{"compound": "HoFeGe2", "space_group": "P2_1/m", "method": "DFT (r2SCAN)", "number of electrons in occupied 5d states per Ho atom": 2.2, "holmium 5d band centre (filled states only, Fermi level at zero) [eV]": -2.77, "number of electrons in occupied 3d states per Fe atom": 7.0, "iron 3d band centre (filled states only, Fermi level at zero) [eV]": -2.11, "number of electrons in occupied 4s states per Ge atom": 1.4, "germanium 4s band centre (filled states only, Fermi level at zero) [eV]": -9.21}
{"compound": "Cu2Zn8Ga", "space_group": "C2/m", "method": "DFT (r2SCAN)", "number of electrons in occupied 4p states per Ga atom": 3.5, "gallium 4p band centre (filled states only, Fermi level at zero) [eV]": -3.75}
{"compound": "Ti4MnRu3", "space_group": "P4/mmm", "method": "DFT (r2SCAN)", "number of electrons in occupied 3d states per Ti atom": 2.8, "titanium 3d band centre (filled states only, Fermi level at zero) [eV]": -2.41, "number of electrons in occupied 3d states per Mn atom": 5.8, "manganese 3d band centre (filled states only, Fermi level at zero) [eV]": -2.19, "number of electrons in occupied 4d states per Ru atom": 7.4, "ruthenium 4d band centre (filled states only, Fermi level at zero) [eV]": -2.96}
{"compound": "Mg2Ni12Si7", "space_group": "P-6", "method": "DFT (r2SCAN)", "number of electrons in occupied 3d states per Ni atom": 8.9, "nickel 3d band centre (filled states only, Fermi level at zero) [eV]": -2.60, "number of electrons in occupied 3p states per Si atom": 3.2, "silicon 3p band centre (filled states only, Fermi level at zero) [eV]": -4.49}
{"compound": "europium borohydride", "space_group": "Pbcn", "method": "DFT (r2SCAN)", "number of electrons in occupied 1s states per H atom": 0.9, "normalized first moment of the occupied H 1s projected density of states about the VBM [eV]": -6.47}
{"compound": "CaLa2SnN", "space_group": "P4/mmm", "method": "r²SCAN+rVV10", "number of electrons in occupied 5d states per La atom": 2.0, "lanthanum 5d band centre (filled states only, Fermi level at zero) [eV]": -2.36, "number of electrons in occupied 4f states per La atom": 0.2, "lanthanum 4f band centre (filled states only, Fermi level at zero) [eV]": -2.27, "number of electrons in occupied 5s states per Sn atom": 1.4, "tin 5s band centre (filled states only, Fermi level at zero) [eV]": -7.38}
{"compound": "Y2Fe3Ru", "space_group": "P6_3/mmc", "method": "DFT (r2SCAN)", "number of electrons in occupied 4d states per Y atom": 2.3, "yttrium 4d band centre (filled states only, Fermi level at zero) [eV]": -1.94, "number of electrons in occupied 3d states per Fe atom": 6.7, "iron 3d band centre (filled states only, Fermi level at zero) [eV]": -2.49, "number of electrons in occupied 4d states per Ru atom": 7.5, "ruthenium 4d band centre (filled states only, Fermi level at zero) [eV]": -2.11}
{"compound": "PuWB4", "space_group": "Pbam", "method": "DFT (r2SCAN)", "number of electrons in occupied 6d states per Pu atom": 2.4, "plutonium 6d band centre (filled states only, Fermi level at zero) [eV]": -4.46, "number of electrons in occupied 5f states per Pu atom": 5.2, "plutonium 5f band centre (filled states only, Fermi level at zero) [eV]": -1.22, "number of electrons in occupied 5d states per W atom": 4.6, "tungsten 5d band centre (filled states only, Fermi level at zero) [eV]": -3.46}